Within r²SCAN on HSE06 geometries, S on O's site next to interstitial O in alpha-quartz SiO2 (P3221) (charge +1, spin 1/2, about C1 symmetry, nucleus: O with 2 Si at 1.61 to 1.62 Å, 3.2 Å from the atom with the most spin) (remark: in a test radical the isotropic part was over 25% off the all-electron value) is found to have an isotropic part of the ¹⁷O hyperfine tensor of -8.81 MHz and an anisotropic ¹⁷O hyperfine coupling constant b (A∥ = a + 2b) of -2.43 MHz.
Within rev-vdW-DF2, the sublimation Au3(C5HF6N2)3(s) → Au3(C5HF6N2)3(g) (C5HF6N2 has SMILES FC(F)(F)c1cc(C(F)(F)F)[n-]n1) (molecular crystal, SG P-1, 2 f.u./primitive cell) (remark: this method missed its lab check on differences between like compounds; this functional's sublimation energies depend on the pseudopotentials) is found to have a static-lattice sublimation energy of 163.3 kJ/mol, a ΔH_sub(298 K) estimated as ΔE_static − 2RT of 158.4 kJ/mol, a cohesive energy of the crystal relative to unrelaxed molecules of 174.8 kJ/mol and a negative of the intramolecular strain energy in the crystal of -11.5 kJ/mol.
Within LDA, wurtzite AlN alloyed with Ca and Sn at 12.5% and 12.5% of the cation sites, respectively (zero stress, single Al₃₆Ca₆Sn₆N₄₈ SQS, homogeneous polarization switching via the nonpolar h-BN-like phase) (remark: not checked against measurements) is found to have a transition-state energy for polarization switching, relative to the initial polar state of 201.8 meV per formula unit, a ΔE between final and initial polarization states, E_final − E_initial, with dopants kept on their original sites of -10.1 meV per formula unit and a spontaneous polarisation along c, taken as half the switched charge of 123.8 μC/cm2.
Within HSE06, the Sc_Hf–Hᵢ pair in ordered Hf₀.₅Zr₀.₅O₂ (Pc) (polar orthorhombic phase, Hf and Zr in alternate (001) planes, charge +1, spin 1/2, about C1 symmetry, nucleus: O with 2 Zr at 2.04 to 2.14 Å and 1 Hf at 2.15 Å, 2.77 Å from the atom with the most spin) is found to have an isotropic part of the ¹⁷O hyperfine tensor of -4.83 MHz, an anisotropic ¹⁷O hyperfine coupling constant b (A∥ = a + 2b) of -4.26 MHz, a quadrupolar coupling constant χ of oxygen-17 of 2.19 MHz, a ηQ of 0.73, an integrated spin magnetization in the atom's Voronoi volume of 0.022 electrons and a Ns↑ − Ns↓ in the atom's PAW sphere of 0.001 electrons.
Within r²SCAN-D4/SMD//B3LYP-D4 with 12 explicit outer waters, the deprotonation of [Sn(C₂H₆O₇P₂)(H₂O)₂] to [Sn(C₂H₆O₇P₂)(OH)(H₂O)]⁻ and H⁺ in aqueous solution (ligand, in any protonation state: 1-hydroxyethane-1,1-diphosphonate) (remark: the same calculation in ωB97M-V/SMD missed its lab check; the method's mean absolute error on like measurements is 2.6 log units) is found to have a pK_a at 25 °C of 2.6.
the surface reaction SiHCl₃* → SiHCl₂* + Cl* on silicon-terminated TaSi₂(10-12) precovered with 7.9 CH₃/nm² (slab cell with a surface area of 1.53 nm²) was studied in optB88-vdW//rev-vdW-DF2 (remark: not checked against measurements; the surface itself rearranges; the layer rearranges into a higher form than its reference, and a lower one may exist; an adsorbed state may be short-lived; the layer has a lower arrangement that the search missed), where its ΔrE for separately adsorbed species equals -0.18 eV.
one Cl atom on free-standing graphene with a divacancy whose 4 rim atoms are replaced by N and O in turn was studied in rev-vdW-DF2 on r²SCAN+rVV10 geometries (remark: r2SCAN+rVV10 missed the one such barrier measured; bonds of the sheet break open; partly strain, at r2SCAN+rVV10's lattice constant), where its energy at the translocation transition state referenced to the gas-phase atom equals 1.05 eV, its energy at the through-sheet transition state with respect to half a Cl₂ molecule equals 2.46 eV and its relative energy of the penetration transition state, pristine-sheet adatom reference equals 2.11 eV.
Within r²SCAN-D4/SMD//B3LYP-D4, rupture of the Si-O bond of SiF₂-O in cyclic SiF₂O(SiH₂O)₃ by H₃PO₄ in water, SiF₂O(SiH₂O)₃ serving as a cluster model of SiO₂ (associative alternative to the lowest reaction path identified, at 1 M etchant with 3 more explicit waters) (remark: this method missed its lab check) is found to have a ΔG‡(25 °C, largest rise from reactants or any earlier minimum) of 50.2 kJ/mol.
Within optB86b-vdW on r²SCAN geometries, Beᵢ migration in TaC (tantalum monocarbide) (Fm-3m) (remark: not checked against measurements) is found to have an Em (3D) of 2.24 eV and a formation energy of the highest transition state for Be migration, referenced to bulk Be of 5.71 eV.
the aqueous cleavage of the Si-P bond of SiF3-PH2 (a cluster model of phosphorus-doped silicon) by water (3 further explicit waters, in pure water, associative path) was studied in PBE0-D3(BJ)/SMD//B3LYP-D4 (remark: this method missed its lab check), where its ΔG‡(25 °C, largest rise from reactants or any earlier minimum) equals 34.7 kJ/mol and its log₁₀(k_TST/s⁻¹) per bond (pure H₂O, 25 °C) equals 6.7.
Within rev-vdW-DF2, the surface reaction SiCl₄* → SiCl₃* + Cl* on silicon-terminated NiSi₂(111) precovered with 5.2 CH₂CHCH₂/nm² (slab cell with a surface area of 1.15 nm²) (remark: this method missed its lab check on clean surfaces' barriers; the layer has a lower arrangement that the search missed; the surface itself rearranges; the search may have missed a lower arrangement of the layer; the barrier may be too low, as DFT didn't follow the whole path) is found to have an Ea,app (from the gas-phase reactant) of 1.73 eV.
Within r2SCAN, a Si vacancy–H complex near the Si₄O₅N₂/Si(001) interface (distance from interface 1 into the Si: 3.4 Å) (remark: one site in one model; a nearby site is lower; a lower state of another sort isn't counted; a broken-symmetry spin state; not checked against measurements) is found to have a passivation reaction energy ΔEr (products minus reactants, H₂ molecules as the atom reservoir, EF at mid-gap of Si) of -0.95 eV.
the transition state of the gas-phase reaction Si(OCH3)3(CH2CH2CH3) + cyclo[NHSiH2NHSiH2] → Si(OCH3)2(CH2CH2CH3)(NHSiH2NHSiH2OCH3) (singlet path, step 1 of 2; second reactant: a molecular model of a silazane ring of two Si; surface modeled: silicon nitride) was studied in ωB97X-D3(BJ), where its separation of the silicon and oxygen atoms between which the reaction forms a bond equals 2.07 Å and its Mayer bond order for the silicon–oxygen bond established in the course of the reaction equals 0.37.
the hfac (hexafluoroacetylacetonate) H-loss step Rh(hfac)(CO)₂* → Rh(CF₃C(O)CC(CF₃)O)(CO)₂* + H* on Rh(211) precovered with 5.6 Al per nm² (1.78 nm² cell, hfac: hexafluoroacetylacetonate) was studied in rev-vdW-DF2 (remark: the barrier may be too low, as DFT didn't follow the whole path), where its TS C···H distance (bond cleavage) equals 1.51 Å, its absolute value of the transition-state imaginary frequency, frozen slab equals 806 1/cm, its q_ads(TS), net Bader charge equals -2.55 e and its ΔE_ZPE‡ for the forward reaction equals -0.22 eV.
Within HSE06-D3(BJ) on r²SCAN+rVV10 geometries, one Cl atom on free-standing monolayer h-BN with a vacancy cluster of one B and its three nearest neighbours (in its as-landed position) (remark: bonds of the sheet break open) is found to have a total spin magnetic moment of 1 μB and a theoretical Γ-point band gap (68-atom sheet supercell) of 2.89 eV.
Within scalar-relativistic Hartree-Fock, an isolated system of one neutral osmium atom and one neutral iridium atom (lowest electronic state found, relative to the separated-atom limit) (remark: not checked against measurements; lacks spin-orbit coupling, which matters here) is found to have an interaction energy ΔE_int at 1.1 Å of 184.7 eV, an interaction energy ΔE_int at 1.2 Å of 113.0 eV, an interaction energy ΔE_int at 1.3 Å of 68.95 eV, an interaction energy ΔE_int at 1.4 Å of 42.02 eV, an interaction energy ΔE_int at 1.5 Å of 25.71 eV and an interaction energy ΔE_int at 1.6 Å of 15.96 eV.